[r²SCAN+rVV10] RbInTe2 (space group I4/mcm): volume = 35.9 Å³ per atom
[r2SCAN meta-GGA] Ti2AgC(0001) surface (space group P-3m1, trigonal): adsorption energy of whole H2O in r2SCAN = -0.28 eV
[r2SCAN meta-GGA] Lu4Hf2Ta4SiC8 (space group P2/m, monoclinic): volume = 14.1 Å³ per atom
[HSE06 hybrid DFT] La2ZrO5 (space group Pnma, orthorhombic): volume = 15.6 Å³ per atom